DFT results

monoclinic C2H6Se6 (P21/c, monoclinic), under uniaxial strain of -1% in the [010] direction by HSE06+D3 => unit-cell parameter a 9.391 angstrom, b lattice parameter 4.292 angstrom, length of lattice vector c 15.43 angstrom, calculated density 2.907 g cm⁻³, ⟨dNN⟩ 1.517 angstrom, minimum first-shell coordination distance d_min of C 1.462 angstrom
orthorhombic copper molybdenum oxide (CuMoO4) (Cmcm, orthorhombic) by GW (G0W0 from HSE06) => calculated Eg 5.10 eV
Pt2Al (Pnma), -2.4% biaxial strain in the (010) plane by PET-MAD-S 1.6 (machine-learned potential) => strain-induced change in total energy 13.08 meV/atom, mean in-plane stress σ∥ (positive = tensile) -6.377 GPa
orthorhombic NiSiP2 (Ima2, orthorhombic) by r²SCAN => calculated density 3.688 g cm⁻³, ⟨dNN⟩ 2.186 angstrom, unit-cell parameter a 7.209 angstrom, b lattice parameter 7.428 angstrom, length of lattice vector c 10.01 angstrom
tetragonal CoPt6In intermetallic (P4/mmm, tetragonal) by r²SCAN (remark: not the ground state) => atomic volume 15.4 Å³ per atom
cubic gold bismuth fluoride (AuBiF6) (Fm-3m, cubic) by vdW-DF3-opt1 => electronic DOS in a window of about ±0.2 eV centered on the Fermi energy 0.455 states/eV per atom
rhombohedral Sc4SeTe2 (R-3m, rhombohedral) by mBEEF => electronic DOS in a window of about ±0.2 eV centered on the Fermi energy 0.899 states/eV per atom
monoclinic sodium manganese bismuth oxide (Na3Mn2BiO6) (C2, monoclinic) by PBEsol => highest spin magnetic moment among all atomic sites 3.467 Bohr magnetons
triclinic NiAg2Cu2Ir2 intermetallic (P1, triclinic), P1 ordered phase, 68% dissimilar pairs by HSE12s (remark: doubtful: it includes the strain energy of another functional's geometry) => ΔE relative to the Cm ordered structure (82% unlike pairs) -54.53 meV/atom
triclinic C52H32N6 (P-1, triclinic), under 1.5 GPa by SCC-DFTB+LJ (tight binding) => calculated minimum direct band gap 1.828 eV
rhombohedral CuInGe2O6 (R3, rhombohedral), keeping the CuInSi2O6 lattice by LDA => calculated Eg 0.00 eV
cubic W3Au intermetallic (Pm-3n, cubic) by r2SCAN+SOC (remark: doubtful) => electronic DOS in a window of about ±0.2 eV centered on the Fermi energy 0.647 states/eV per atom
chalcopyrite CuInS2, under 1.5 GPa by HSE06 => unit-cell parameter a 5.500 angstrom, length of lattice vector c 11.11 angstrom, calculated density 4.794 g cm⁻³, ⟨dNN⟩ 2.356 angstrom, minimum first-shell coordination distance d_min of S 2.320 angstrom, longest S–X distance (X = first-shell neighbor) 2.463 angstrom; vs measured: CuInS2 (chalcopyrite, I-42d) at ambient pressure: a = 5.52 Å (300 K), density = 4.75 g/cm³
orthorhombic magnesium titanium oxide (Mg2TiO4) (Imma, orthorhombic), under 16 GPa by MACE-MPA-0 (machine-learned potential) => atomic volume 10.0 Å³ per atom
C14N2H6SeS (P1) by DD-RSH-CAM => calculated minimum direct band gap 2.744 eV
cubic titanium oxide (TiO2) (Fd-3m, cubic) by HSE06 => calculated density 1.848 g cm⁻³, ⟨dNN⟩ 1.800 angstrom, unit-cell parameter a 8.312 angstrom, mean distance between the titanium site and the 4 closest atoms 1.800 angstrom; vs measured: TiO2 (phase not stated): density = 4.26 g/cm³ (theoretical density)